W [Im-3m], ordered alloy with Te substituting for 1 of 16 W atoms, neutral W<sub>15</sub>Te supercell, space group Pm-3m
functional: r2SCAN
remark: good to about 1 Å³
misfit volume per Te solute atom with respect to the pure host: 3.2 Å^3